Calculated properties

Q: What does DD-PBE0 + transition-state theory with r2SCAN prefactors give for interstitial H in amorphous InGaZnO4 of low density (4.75 g/cm³) (168-atom sample no. 4) (remark: a learned potential made the glass; the activation energy is too high, to judge by measurements)?
A: The defect diffusivity at 100 °C in charge state +1, as log10(D in cm²/s) is -21.0, the defect diffusivity at 200 °C in charge state +1, as log10(D in cm²/s) is -16.8, the defect diffusivity at 300 °C in charge state +1, as log10(D in cm²/s) is -14.1 and the defect diffusivity at 400 °C in charge state +1, as log10(D in cm²/s) is -12.2.